Simulation summary

| Formula | Symmetry | Theory | net magnetization [μB per atom] |
|---|---|---|---|
| ordered Ta₀.₅Nb₀.₅Al₃ | P4/mmm | r²SCAN | 0.00 |